Simulation summary

* ZrGeSi2N4O2 (P1): DFT-LDA avg. distance from Zr to its 4 NNs 2.022 Å
* zirconium orthosilicate (ZrSiO4) (P2): DFT (PBEsol) avg. distance from Zr to its 4 NNs 1.976 Å
* HfZr2O6 (C2): DFT (PBEsol) avg. distance from Zr to its 4 NNs 1.957 Å
* ordered Hf0.75Zr0.125Ti0.125O2 (Amm2): DFT (PBEsol) avg. distance from Zr to its 4 NNs 2.004 Å